Computed values

Formula & Space group & System & Method & Remark & Surface energy [J/m²] \\
\hline
HgPb2F6 (001) surface & Immm, No. 71 & 12.2 Å thick film & PBEsol & - & 0.3 \\
SrWO4 & Cmc21 & (010) surface, 14.5 Å film & mBEEF & doubtful: it includes the strain energy of another functional's geometry & 0.4 \\